Computed values

Zr3Pd4As4 (Pm, monoclinic)
functional: r2SCAN
ω_p: 1.03 eV
root-mean-square Fermi velocity: 2.66 ×10⁵ m/s
ρλ: 132 ×10⁻¹⁶ Ω m²
lowest Drude plasma frequency: 0.82 eV
maximum plasma frequency: 1.14 eV
ρ_0λ along the best axis: 101 ×10⁻¹⁶ Ω m²